First-principles data

r2SCAN ΔSCF on r2SCAN+rVV10 geometries gives an S atom (bonded to H and C, and to Ge of the surface) of intact adsorbed BuSH on bare Ge(100), with buckled dimers (p(2×2)) (coverage 0.78 per nm²) (remark: its lab check passed, but had no case like this; less sure, as electrons probably drifted into a level that the hole pulls down) a S 2p3/2 binding energy (referenced to the vacuum level of the adsorbate-free surface, calibrated to one measured line) of 168.98 eV.
r2SCAN-D4/SMD//B3LYP-D4 gives F⁻-mediated splitting of Si(OSiH3)F2-OSiH3 (SiO2 model cluster) at its Si–O bond under aqueous conditions (4 additional explicit water molecules, 1 M etchant, associative mechanism) (remark: this method missed its lab check; the change with temperature is unreliable) a log10 k (Eyring, per bond, k in s⁻¹, 80 °C, 1 M etchant) of 7.2.
RPBE ΔSCF on r2SCAN+rVV10 geometries predicts that a C atom (bonded to N and 3 C; one of 2 alike) of intact adsorbed W(NtBu)2(NMe2)2 on bare Mo(110) (coverage 0.65 per nm²) (remark: not checked against measurements; partly dissociated, with a bond stretched by over 18%; at best metastable, as a reacted form is lower) has a core-level C 1s binding-energy shift (relative to C bonded to N and 3 C in gaseous W(NtBu)2(NMe2)2, after adding the adsorbate-free surface's work function) of -0.54 eV.
HSE06-D3(BJ)//r2SCAN+rVV10 predicts that the reaction La* + 3 Cl* + 2 NH3(g) → La vacancy + LaCl(NH2)2(g) + 2 HCl(g) at a top La atom (originally bonded to 8 Cl) on (10-10) LaCl3 surface (lateral cell area of 1.96 nm²) (remark: r2SCAN+rVV10 missed its lab check on which materials etch) has an overall reaction energy, normalised to the number of atoms removed of 7.99 eV.